DFT results

TlSbTe2 (thallium antimony telluride) (space group R3m) was studied in PET-OMat-S (machine-learned potential), where its E_form equals -0.23 eV/atom.
Within r²SCAN+rVV10, Ge3Si6C5 (space group R3m) is found to have an E_form of 0.61 eV/atom.
ordered TiSnS2.5Se1.5 (space group P3m1) was studied in r2SCAN (remark: doubtful: it includes the strain energy of another functional's geometry), where its E_form equals -0.92 eV/atom.
Within OFR2, WAs2 (tungsten diarsenide) (space group Cmc21) is found to have an E_form of -0.04 eV/atom.
Within PET-OMAD-S (machine-learned potential), Ca4PS2Cl (space group I4/mmm) is found to have an E_form of -1.96 eV/atom.
LaCeCu2Si2 (space group P-3m1) was studied in r2SCAN, where its E_form equals -0.66 eV/atom.
Within HSE06, IrKO2 (space group P-3m1) is found to have an E_form of -0.93 eV/atom.
Within HSE06, NiSi2P3 (space group Cm) (Cm ordering) (remark: doubtful: it includes the strain energy of another functional's geometry) is found to have an E_form of -0.24 eV/atom.
Within SOGGA, CdZn3Se3Te (space group R3m) (remark: doubtful: it includes the strain energy of another functional's geometry) is found to have an E_form of -0.50 eV/atom.
NiAu5Ir4 (space group P4/mmm) was studied in LDA (remark: doubtful: it includes the strain energy of another functional's geometry), where its E_form equals 0.49 eV/atom.
Within r²SCAN+rVV10, Sr3GeH2 (space group Cmcm) is found to have an E_form of -0.63 eV/atom.
Within r2SCAN, Ni2PtTiSi4 (space group Pm) is found to have an E_form of -0.47 eV/atom.
Within optB88-vdW, LaCaNaBr6 (space group P3) (remark: doubtful: it includes the strain energy of another functional's geometry) is found to have an E_form of -2.53 eV/atom.
Within RPA@r²SCAN, PbTeS4 (space group P2/m) is found to have an E_form of -0.03 eV/atom.
Ga2Ni3Co3Nb4 (space group Pm) was studied in HSE06, where its E_form equals -0.07 eV/atom.
Al2SrCa2As4 (space group C2/m) was studied in PET-MAD-S 1.6 (machine-learned potential), where its E_form equals -1.03 eV/atom.
Within LDA, Ru2LaGeSi (space group I4mm) (remark: doubtful: it includes the strain energy of another functional's geometry) is found to have an E_form of -0.79 eV/atom.
ordered ZrS1.25Te0.75 (space group Pm) was studied in rev-vdW-DF2, where its E_form equals -1.40 eV/atom.
HfCr3Al2C2 (space group P3m1) was studied in SCAN (remark: doubtful: it includes the strain energy of another functional's geometry), where its E_form equals -0.16 eV/atom.
Within HSE06, Li8Ge (space group I4/mmm) (remark: doubtful: it includes the strain energy of another functional's geometry) is found to have an E_form of -0.14 eV/atom.
Within PET-OMat-S (machine-learned potential), WFeSe4 (space group P2/c) is found to have an E_form of -0.19 eV/atom.
Within LDA, PdSiS2Se (space group C2/m) (remark: doubtful: it includes the strain energy of another functional's geometry) is found to have an E_form of -0.53 eV/atom.
CdRh2Nd (space group Pmma) was studied in r2SCAN, where its E_form equals -0.48 eV/atom.
SbGaSeTe2 (space group R3m) was studied in r²SCAN+rVV10, where its E_form equals -0.24 eV/atom.